Calculated properties

The Hf–Mg complex (HfAl–MgAl) in corundum (Al2O3) (charge +1, spin 1/2, about C1 symmetry, nucleus: Mg with 6 O at 1.89 to 2.36 Å, part of the defect, 2.36 Å from the atom with the most spin) was studied in PBEsol on HSE06 geometries (remark: the isotropic part lacks core polarization), where its A_iso(²⁵Mg) equals 1.08 MHz and its b(²⁵Mg) = (A∥ − a)/2 equals -0.30 MHz.
Within r2SCAN+rVV10 on rescaled r2SCAN geometries, an interstitial Cl atom (Cl_i) in trigonal Ni2Al3 (P-3m1, #164) (minimum-energy position, for HCl decomposing to dissolved Cl and free H2) (remark: not checked against measurements; the lowest interstitial has a host atom off its site, which may take a high barrier to reach; in the undisturbed crystal it would dissolve less, bind to vacancies much more strongly and perhaps move faster) is found to have a dissolution energy neglecting zero-point vibrations of 2.77 eV and a ZPE-corrected solution energy (ZPE from r2SCAN) of 2.76 eV.
A free-standing [100] NW (diameter 1.06 nm) of tetragonal Os2Al3 (I4/mmm, #139) (periodic Al12Os8 cell of 20 atoms, current parallel to the wire, at 300 K) was studied in PBEsol on rescaled r2SCAN geometries (remark: not checked against measurements; functionals differ widely on its moments), where its ballistic conductance G_b equals 8.65 G₀, its ballistic conductance normalised to cross-sectional area equals 0.762 ×10¹⁵ S/m², its ballistic G/A as a fraction of the bulk value equals 1.37, its conductivity relative to bulk at the same constant relaxation time equals 0.816 and its percentage of ballistic conductance carried by majority-spin electrons equals 47 %.
Within r2SCAN+rVV10, the reaction Si-O + CH3OH → Si-OCH3 + H-O of one molecule with one Si-O bond in PSG with a 1:8 P:Si atomic ratio (modeled as Si32P4O74) (at one typical 1.61 Å bond of the attacked SiO4 unit, leaving O shared by 2 Si with a bond angle of 162°, transition-state values) (remark: the glass is a bond-switching model) is found to have a partial-Hessian imaginary frequency (remaining host atoms fixed) of 126 cm^-1, a Si–O distance for the scissile bond (attacked to departing atom) of 2.08 Å, a distance from the molecule-derived O to the attacked Si site of 1.75 Å, an internuclear distance r from the transferred H to the O of the attacking molecule of 1.49 Å and a distance between the leaving-group oxygen and the transferring hydrogen of 1.04 Å.
A C atom (in C4H9S; bonded to 2 H and 2 C; one of 2 alike) of reacted BuSH (split into C4H9S (on Ru) and H (on Ru)) on bare Ru(0001) surface (areal coverage of 0.99 per square nanometer) was studied in r2SCAN ΔSCF on r2SCAN+rVV10 geometries (remark: not checked against measurements; other products may be lower), where its core-level C 1s binding-energy shift (relative to C bonded to 2 H and 2 C in gaseous BuSH, the lower in binding energy of 2 such, after adding the adsorbate-free surface's work function) equals -1.12 eV, its initial-state part of the C 1s shift (relative to C bonded to 2 H and 2 C in gaseous BuSH, the lower in binding energy of 2 such, after adding the adsorbate-free surface's work function) equals 1.14 eV and its final-state (screening) part of the C 1s shift (relative to C bonded to 2 H and 2 C in gaseous BuSH, the lower in binding energy of 2 such, after adding the adsorbate-free surface's work function) equals -2.26 eV.
The reaction O-H* + InMe3 → O-InMe2* + CH4 (first ligand exchange) on hydroxylated monoclinic HfO2(-111) with 2.3 terminal OH, 2.3 bridging OH and 2.3 H2O per nm² (1.31 nm² slab cell) was studied in rev-vdW-DF2//r2SCAN+rVV10 (remark: not checked against measurements; other bonds change too), where its adsorption energy before reaction, E(adsorbed) − E(separated) equals -0.78 eV.
Within r2SCAN, an H atom (neighbours Ga at 1.66 Å (which has 4 O), In at 2.17 Å (4 O); nearest O at 2.38 and 2.51 Å) at an O vacancy with one H 2.2 Å away (charge 0; as H on metal; the missing O was bonded to 2 Ga and 1 Zn; the metals nearest to the vacant site are Ga at 1.9 Å, Zn at 2.5 Å, Ga at 2.7 Å, Zn at 3.1 Å and Zn at 3.2 Å) in amorphous indium gallium zinc oxide with an atomic ratio of In:Ga:Zn = 1:1:2 (remark: a learned potential made the glass; this form is never the stable one in HSE06) is found to have a s-orbital spin population in the atom's PAW sphere of 0.004 electrons.
a free-standing wurtzite (P6_3mc) ZnO(0001) slab with 7 cation layers (p(2×2), +P face capped with 2 OH⁻ and −P face with 2 H⁺, 1 Be on Zn sites per 36 Å², dopants in the top cation layer of the −P face) was studied in r2SCAN on r2SCAN+rVV10 geometries (remark: not checked against measurements; sensitive to the arrangement of H), where its doping-induced change in the vacuum level difference (positive polar surface minus negative polar surface) equals 0.06 eV.
An O atom (bonded to 1 H at 0.97 Å and 2 Hf at 2.09 to 2.22 Å; bonded to the added H; 6.0 Å into the amorphous HfO2 from the interface) at an O vacancy with added 2 H (charge +4; 5.3 Å into the amorphous HfO2 from the interface) in a stack of amorphous HfO2 on amorphous InGaZnO4 was studied in HSE06 (remark: one small model of the interface; includes a wider rearrangement of the stack; the passivant doesn't stay bonded at the defect), where its ground-state IAO charge of O equals -0.76 e.
Tc on Ga's site in zinc-blende GaAs (net spin 1 μB at charge +1 and 0 μB at charge 0) was studied in HISS (remark: such values missed their lab check), where its photoluminescence linewidth at 0 K for recombination of a conduction-band electron with the defect in charge state +1 equals 0.11 eV and its spectral width of the emission at T = 0 K (h⁺ capture, initial q = 0) equals 0.10 eV.
Si-site Hg (HgSi) in zinc-blende SiGe (F-43m, #216) (an ordered alloy, charge 0, spin 1, about C3v symmetry, nucleus: Si with 4 Ge at 2.36 to 2.41 Å, 2.36 Å from the atom with the most spin, mean of 3 alike) was studied in PBEsol on HSE06 geometries (remark: the ground state is unsure), where its site spin magnetisation (Voronoi-cell integration) equals 0.013 electrons.
Ta-site Sn (SnTa) in hexagonal TaB2 (P6/mmm, #191) was studied in r2SCAN, where its q_Bader(Sn) equals 1.24 e, its μ(Sn) equals 0 μ_B, its relaxation volume equals 6.8 Å3, its shortest tin-boron distance equals 2.47 Å and its shortest tin-tantalum distance equals 3.11 Å.
An O atom (bonded to 1 In, 1 Ga and 1 Zn at 1.78 to 2.09 Å) in amorphous indium gallium zinc oxide with an atomic ratio of In:Ga:Zn = 2:3:1 (non-defective cell, melt-quench realization 8) was studied in HSE06 on r2SCAN geometries (remark: such values missed their lab check; a learned potential made the glass), where its ¹⁷O NMR quadrupolar coupling parameter C_Q equals 4.39 MHz.
B on Si's site next to Si on Hf's site in HfSiO4 (I41/amd) (charge -2, spin 1/2, about Cs symmetry, nucleus: Si with 3 O at 1.75 to 1.80 Å, part of the defect and with the most spin) was studied in HSE06 (remark: the isotropic part lacks core polarization), where its ²⁹Si HFC A_xx (principal value of smallest magnitude) equals -2472 MHz, its ²⁹Si hyperfine parameter A_2 (principal values ordered by magnitude) equals -2475 MHz and its ²⁹Si principal hyperfine coupling constant of largest magnitude equals -2623 MHz.
The reaction Ta-O-H* + SiH(NMe2)3 → Ta-O-SiH(NMe2)2* + HNMe2 (next cycle's ligand exchange; following O-H* + TaCl5 → O-TaCl4* + HCl and then O-TaCl4* + H2O → O-TaCl3(OH)* + HCl and then O-TaCl3(OH)* + H2O → O-TaCl2(OH)2* + HCl and then O-TaCl2(OH)2* + H2O → O-TaCl(OH)3* + HCl and then O-TaCl(OH)3* + H2O → O-Ta(OH)4* + HCl; the grafted Ta is bonded to one O and one OH of the surface) on α-cristobalite SiO2(101) slab with 4.9 single Si–OH groups per square nanometer of surface (periodic cell with a 1.63 nm² cross section) was studied in rev-vdW-DF2//r2SCAN+rVV10 (remark: r2SCAN+rVV10 missed its lab check on barriers; a barrierless path may exist; a higher saddle may lie on the way; the saddle covers only a later part of the step), where its energy barrier relative to the adsorbed reactants equals 0.41 eV, its E_TS relative to the separated reactants equals -0.84 eV and its overall energy barrier including desorption (largest rise from any state to a subsequent one) equals 0.41 eV.
Within HSE06-D3(BJ)//r2SCAN+rVV10 with a CCSD(T) cluster correction, the etch step (*N)2(*NH)SiH + HF(g) → (*N)2SiHF···*NH2 (HF adding across the Si-N back bond (to *NH)) on β-Si3N4(0001) surface with 6.0 Si-H and 6.0 NH groups per nm² (periodic slab with a lateral area of 1.50 nm²) (remark: not checked against measurements) is found to have an E_ads = E(surface + reactant) − E(surface) − E(reactant) of -0.44 eV and an energy of reaction (infinitely separated reactants to product) of 0.11 eV.